Calculated properties

PBE run on GaAlAs2 (space group P3m1), P3m1 order with 17% unlike pairs finished: heat of formation = -0.4 eV atom⁻¹
PBEsol run on WVS2Te2 (space group #187) finished: net spin moment = 0.2 μ_B/atom
WC run on SnGeBi4Te8, 2D sheet finished: ionisation energy = 4.9 eV
AM05 run on LaCo2Ge2 (space group I4/mmm), at 8 GPa (remark: doubtful: the average over energy may be far from the value at the Fermi level itself, and can even change the other way) finished: density of electronic states g(E) within roughly 0.2 eV on either side of the Fermi level = 0.781 states/eV per atom
rev-vdW-DF2 run on W2Mo2SeTe7 (space group #156), -3% (0001) biaxial strain finished: computed bandgap = 0.5 eV
PBE run on TaW3Si8 (space group #139) finished: B0 = 208 GPa
HSE06@PBE run on Zn3S2Se (space group #8), -0.8% strain applied along the [100] axis finished: computed bandgap = 2.8 eV
PBEsol run on Cd7Si (space group #123), +1% strain along [001], no Poisson relaxation finished: computed bandgap = 0.0 eV
PBEsol run on CuSeO4 (space group #63), -0.75% strain applied along the [100] axis finished: net spin moment = 0.2 μ_B/atom
PBE run on SnWO5 (space group #26) (remark: doubtful) finished: reciprocal of the direction-averaged inverse hole effective mass = 4.059 m₀
PBEsol run on SrCaAl2O6 (space group #123) (remark: doubtful: it includes the strain energy of another functional's geometry) finished: heat of formation = -2.7 eV atom⁻¹
PBEsol run on β-Si3N4, +0.5% (10-10) biaxial strain finished: reciprocal of the direction-averaged inverse hole effective mass = 1.003 m₀, E_strain = 0.597 meV/atom, mean in-plane stress σ∥ (positive = tensile) = 2.295 GPa
LDA run on CuFe7C2 (space group #123), -1% (001) biaxial strain finished: net spin moment = 1.3 μ_B/atom
r2SCAN run on TiVSnS6, 2D sheet, biaxial in-plane strain ε = +1% finished: work function = 6.1 eV
MACE-MPA-0 (machine-learned potential) run on LuY2N3 (space group #71) finished: B0 = 158 GPa
PBE run on rhombohedral BiAlO3 (space group R3c) finished: conduction-band effective mass = 0.42 m₀
PW91 run on Pb2ZrTiO6 (space group #99) finished: computed bandgap = 2.4 eV
r2SCANh run on LiSb3O8 (space group P21/c), at 6 GPa finished: computed minimum direct band gap = 2.891 eV
r2SCAN run on Ca2FeH6 (space group #225) finished: computed bandgap = 2.0 eV
PBEsol run on CaTi2Pb2 (space group #129), P = 4 GPa finished: volume change = -5.773 %
PBE run on Pb2BiTaO6 (space group #148), -2% strain applied along the [11-20] axis finished: conduction-band effective mass = 0.64 m₀
LDA run on SnSi7C8 (space group #8) finished: reciprocal of the direction-averaged inverse hole effective mass = 0.695 m₀
PBE run on Sr2CuB2O6 (space group #166), P = 12 GPa finished: density of electronic states g(E) within roughly 0.4 eV on either side of the Fermi level = 0.193 states/eV per atom, spin polarization near the Fermi level = -83.08 %, maximum site-projected spin moment = 0.675 μB
PET-OMAD-S (machine-learned potential) run on Be2NiAgAl2 (space group #6), P = 12 GPa finished: volume = 12 Å³/atom